DFT results

Ir(acac)(CO)2 adsorbed on Ir(111) precovered with 5.6 NH per nm², 1.61 nm² cell, acac: acetylacetonate by optB88-vdW//rev-vdW-DF2 (remark: the same calculation in rev-vdW-DF2 missed its lab check on clean surfaces; the layer has a lower arrangement that the search missed; the search may have missed a lower arrangement of the layer) -> adsorption energy (negative values indicate binding) -2.46 eV
monoclinic hafnia in No. 14, C_{O}–Ta_{Hf} complex, in its lowest form at each charge by DD-r2SCAN (remark: the supercell may bias an open shell's anisotropy; not checked against measurements) -> linear strain dependence of the formation energy under in-plane biaxial tension on (001), defect charge -2, Fermi level pinned at the valence band edge -100 meV/%, strain derivative of the defect formation energy under uniaxial tension along [100], charge state -2, Fermi level at the VBM -137 meV/%
pristine AlN(101̄0) surface, etch step *AlCl2 + Cl2(g) → *AlCl2-Cl + Cl (on 1 Al and 1 N), where Cl is shared with Al (Cl2 splitting its Cl-Cl bond; once the site has reacted with 2 Cl2), 0.93 nm² cell by RPBE//r2SCAN+rVV10 (remark: not checked against measurements; other bonds change too; the product is barely a minimum; the product isn't quite the equation's) -> reaction energy from the separated reactants to the product -2.13 eV
surface reaction CH₂OH_ads → HCHO_ads + H_ads on single-crystal Rh(100) by optB88-vdW//rev-vdW-DF2 (remark: not checked against measurements) -> reaction energy for separately adsorbed reactants and products -0.42 eV
bare GaN(10-10), C atom (bonded to 3 H and C; one of 2 alike) of intact adsorbed iPrOH, coverage 1.01 per nm² by HSE06 ΔSCF on r2SCAN+rVV10 geometries (remark: its lab check passed, but had no case like this; at best metastable, as a reacted form is lower) -> EB(C 1s) (adsorbate-free surface E_vac = 0, calibrated to one experimental line) 290.00 eV
amorphous In-Ga mixed oxide with a molar In-to-Ga ratio of 1:5, O atom (bonded to 1 In and 2 Ga; 2.78 Å from the defect) at interstitial H (charge -1; as H on metal; nearest metals Ga at 1.5 Å, Ga at 2.3 Å, Ga at 2.9 Å, Ga at 3.3 Å and In at 3.4 Å) by r²SCAN (remark: not checked against measurements; a learned potential made the glass; usually not the lowest form at this charge; without the cell's charged background, about 0.2 eV higher per unit of positive charge; with the core hole its sign may differ) -> initial-state oxygen 1s core-electron binding energy minus its mean value in the film without defects -0.51 eV, initial-state oxygen 1s core-electron binding energy minus that of the same atom without the defect 0.03 eV
H_i near the a-HfO₂/a-In₃GaZn₂O₈ interface, 6.3 Å into the amorphous In3GaZn2O8 from interface 1, bonded to 1 O at charge +1, bonded to 2 In at charge -1, Fermi level at the VBM of amorphous In3GaZn2O8, against H2 molecules by r²SCAN (remark: one site in one model; its depth differs with its charge; not checked against measurements) -> defect formation energy in charge state +1 -1.80 eV
clean bixbyite In₂O₃(111) surface, surface O atom (bonded to 3 In, and to Si of the adsorbate; 0.2 Å above the adsorbate-free surface's top heavy atom) beside reacted SiH2I2 (split into H2ISi (on O) and I (on In)), coverage 0.56 per nm² by HSE06 ΔSCF on r2SCAN+rVV10 geometries (remark: its lab check passed, but had no case like this; other products may be lower) -> EB(O 1s) (adsorbate-free surface E_vac = 0, calibrated to one experimental line) 536.65 eV, O 1s relative binding energy (substrate line set to zero) 1.75 eV
Mg grain-boundary diffusion in the Σ = 11 (113)[11̄0] symmetric tilt GB of FCC Al by RPBE (remark: the same calculation in r2SCAN missed its lab check) -> energy of the segregated solute minus that at its most stable site in bulk Al -0.13 eV
glassy InGaZnO₄, Zn atom (bonded to 4 O; 3.98 Å from the defect) at an O vacancy with one H 2.3 Å away (charge +1; as H on metal; the missing O was bonded to 1 In, 1 Ga and 2 Zn; the metals nearest to the vacant site are Ga at 2.0 Å, Zn at 2.2 Å, Zn at 2.4 Å, In at 3.0 Å and Ga at 3.1 Å) by HSE06 on r2SCAN geometries (remark: such values missed their lab check; a learned potential made the glass) -> C_Q (e²qQ/h) of ⁶⁷Zn 16.7 MHz
4H-silicon carbide, B_{C}–Cl_{C} complex, 4H polytype, charge +1, spin 1/2, on the hexagonal site of C and the quasi-cubic site of C, about Cs symmetry, nucleus: Si with 4 C at 1.88 to 1.91 Å and 1 Si at 2.62 Å, 2.62 Å from the atom with the most spin, mean of 2 alike by r2SCAN on HSE06 geometries -> ∫(ρ↑ − ρ↓) dV over the atom's Voronoi cell 0.052 electrons
reaction N2H4* → 2 NH2* on Ru(10-15) precovered with 2.2 tmm per nm², 1.35 nm² cell, tmm: trimethylenemethane by RPBE//rev-vdW-DF2 (remark: the layer rearranges into a lower form than its reference; the layer has a lower arrangement that the search missed; counts from the reactant's rearranged layer; the search may have missed a lower arrangement of the layer) -> activation barrier relative to the adsorbed reactant 0.47 eV
amorphous In-Zn oxide (In:Zn = 2:1), Zn atom (bonded to 4 O; to 5 O without the defect; 2.26 Å from the defect) at interstitial H (charge +1; as a hydroxyl; nearest metals Zn at 2.3 Å, In at 2.6 Å, In at 2.7 Å, In at 2.8 Å and In at 3.0 Å) by LAK on r2SCAN geometries (remark: such values missed their lab check; a learned potential made the glass) -> C_Q (e²qQ/h) of ⁶⁷Zn 30.8 MHz
rutile TiO₂ supercell (16 formula units) with 1 Y and 1 Sb substituting for Ti atoms, lowest arrangement found, stress-free, space group Cm by r2SCAN+rVV10 (remark: not checked against measurements; the rutile cell can't hold a distortion that may lower it) -> ECoN(Y) 6, largest yttrium shift from the ideal position 0.15 angstrom, mean distance between antimony and its coordinating neighbours 1.980 angstrom, shortest Sb–X bond (X = any bonded atom) 1.953 angstrom, ECoN(Sb) 6, largest antimony shift from the ideal position 0.01 angstrom
low-cristobalite SiO₂(101) carrying 4.9 single (Q³) SiOH groups per 100 Å², reaction O-SiH(OH)2* + H2O → O-Si(OH)3* + H2 (co-reactant's ligand exchange; following O-H* + SiH(NMe2)3 → O-SiH(NMe2)2* + HNMe2 and then O-SiH(NMe2)2* + H2O → O-SiH(NMe2)(OH)* + HNMe2 and then O-SiH(NMe2)(OH)* + H2O → O-SiH(OH)2* + HNMe2; the grafted Si is bonded to one O of the surface), 1.63 nm² cell by HSE06-D3(BJ)//r2SCAN+rVV10 with a ωB97M-V cluster correction (remark: not checked against measurements) -> adsorption energy E_ads of the reactant (negative = exothermic) -0.74 eV, reaction energy from separated reactants to separated products -0.84 eV, ΔE (separated reactants → adsorbed products, before desorption) -0.95 eV, ΔE_des (gaseous product) 0.11 eV
protonolysis reaction Ti(CH₃O)F₃(g) + CH₃OH(g) → Ti(CH₃O)₂F₂(g) + HF(g) by ωB97X-D3(BJ) -> ΔrS(298 K, 1 bar) -3.0 J/(mol K), ΔZPE of reaction -7.2 kJ/mol
cubic boron arsenide in No. 216, Alᵢ, in the lowest form on its migration path by r²SCAN (remark: not checked against measurements) -> one third of the trace of the isotropic elastic dipole tensor, Tr(P)/3, in the +3 charge state with the Fermi energy at the valence-band edge (positive if the defect expands the lattice) 15.1 eV
oxygen at an interstitial site near the junction of orthorhombic-phase Hf₀.₅Zr₀.₅O₂(100) and amorphous Al₂O₃, 2.4 Å into the amorphous Al2O3 from interface 1, bonded to 4 Al at charge 0, bonded to 3 Al at charge -2 by HSE06 (remark: one site in one model; not converged with the cell's size; this method missed its lab check; includes rebonding) -> mass-weighted distortion ΔQ (0/-2) 9.0 amu^½ Å
Sn-doped tetragonal HfO₂ (P42/nmc) with 6.25% of the cation sites substituted, clamped to the polar phase's (001) plane at 0% biaxial strain, in its own lowest orientation, one quasi-random Hf30Sn2O64 cell by r²SCAN (remark: not checked against measurements; the tetragonal cell is distorted, and is tetragonal only on average) -> shortest pseudocubic lattice parameter 5.027 angstrom, intermediate pseudocubic lattice constant 5.095 angstrom, largest of the three pseudocubic cell lengths 5.255 angstrom
α-AlF₃(011̄2), six-coordinated site, reaction Al* + NH3(g) → Al(NH3)* at a top Al atom (originally bonded to 6 F), 1.92 nm² cell by HSE06-D3(BJ)//r2SCAN+rVV10 (remark: not checked against measurements; a state may be metastable) -> energy change on ligand uptake -1.78 eV
Ge•(Si₂Ge) dangling bond near the relaxed Si₀.₅Ge₀.₅(001)/SiO₂ boundary, 0.5 Å into the Si0.5Ge0.5 from interface 2, total charge +1, reaction: Ge-H + H in a bond of the channel → bare Ge + H2 by HISS (remark: one path at one site in one model; the same calculation in HSE06 missed its lab check) -> reverse energy barrier 0.84 eV
Zn/La co-doped SrZrO₃ perovskite (1 Zn replacing Zr and 2 La replacing Sr per 8 f.u.), lowest arrangement found, stress-free, space group P1, pseudocubic axes a ≤ b ≤ c, single domain at 0 K and fixed strain by PBEsol (remark: not checked against measurements; the cell is polar, so this may be a frozen ferroelectric's response) -> effective dielectric constant along the a axis over a ±1 MV/cm field range 35.7, field-induced polarization along a at 1 MV/cm 3.07 μC cm⁻², Wst (1 MV/cm, E ∥ a) 1.53 J/cm³
tungsten in No. 229, randomly distributed Sn_W substitutional defects, 6.0 per 100 lattice sites by PBEsol -> typical Sn–Sn nearest-neighbor distance 3.30 angstrom, typical nearest-neighbor distance from Sn to W 2.76 angstrom, typical W–W nearest-neighbor distance 2.68 angstrom
the reaction HF* → F* + H* on Al/Ir-terminated IrAl(110) precovered with 11.7 F per nm², 1.02 nm² cell by rev-vdW-DF2 (remark: this method missed its lab check on clean surfaces' barriers; the layer has a lower arrangement that the search missed; the surface itself rearranges; counts from the reactant's rearranged layer; the top may be too high, as its layer is in a higher form than the reactant's; may include a further rebuilding of the surface) -> ΔETS relative to the clean surface (gas-phase reference for both) 0.25 eV